Compound & Symmetry & Case & Theory & Result \\
\hline
hexagonal Al1 Cu3 Ti2 & P6$_3$/mmc & - & HSE06 hybrid DFT & density of states within about 0.4 eV of the Fermi level 0.403 states/eV per atom; spin polarisation near the Fermi level -2.77 %; largest spin moment on one atom 1.338 μB \\
monoclinic ordered HfS$_{0.25}$Se$_{0.25}$Te$_{1.5}$ & Pm & indium-for-hafnium substitution (InHf) (site 2 of 4), 12.5% In & rVV10 & density of states within about 0.4 eV of the Fermi level 0.400 states/eV per atom \\
Ag3Te2 & P2 & In substituting for Ag (10-fold site), 1 in 18 & r2SCAN meta-GGA & density of states within about 0.4 eV of the Fermi level 0.413 states/eV per atom \\
triclinic Nb1 Rh5 Sc1 Zr5 & P1 & close pair & MACE-MPA-0 (machine-learned potential) & interaction energy of the pair (negative for attraction) -0.105 eV \\